DFT results

non-crystalline InGaZnO₄, O atom (bonded to 2 In and 1 Ga; 1.93 Å from the defect) at interstitial H (charge -1; as a hydroxyl; nearest metals In at 2.6 Å, Zn at 2.6 Å, Ga at 2.7 Å, Ga at 2.8 Å and In at 3.0 Å); LAK on r2SCAN geometries (remark: such values missed their lab check; a learned potential made the glass; metals trap two of the electrons, and in HSE06 such forms are almost never as stable as charge +1; includes a lasting rearrangement of the glass; the sign means little, as η is near 1); ¹⁷O NMR quadrupolar coupling parameter C_Q -3.67 MHz